1. amorphous InGaZnO4 with a low mass density of 5.24 g cm⁻³, O atom (bonded to 2 In and 1 Ga at 1.91 to 2.11 Å), defect-free, quenched sample 7: HSE06 on r2SCAN geometries (remark: such values missed their lab check; a learned potential made the glass) C_Q (e²qQ/h) of ¹⁷O 6.01 MHz